Simulation summary

transition-state theory on optB88-vdW//r2SCAN+rVV10 (no better than guessing on published processes) gives the initial uptake of tricarbonyl(1,3-cyclohexadiene)ruthenium after the inhibitor butylphosphonic acid (100 Pa; a full layer wherever it stays) on bare TiN(100) versus amorphous SiO2 with 4.1 OH per nm² (precursor at 10 Pa) (remark: r2SCAN+rVV10 missed its lab check on sticking probabilities; first steps on ideal surfaces, not a film's selectivity; one patch of a glass that a learned potential made; the slab has a lower form; this approach missed its lab check on selectivity; uptake on SiO2 is rough; uptake on TiN(100) may be too low) a log10 of the uptake rate on TiN(100) over that on SiO2 (150 °C) of -84.2, a log10 of the uptake rate on TiN(100) over that on SiO2 (250 °C) of -68.6 and a log10 of the uptake rate on TiN(100) over that on SiO2 (350 °C) of -58.0.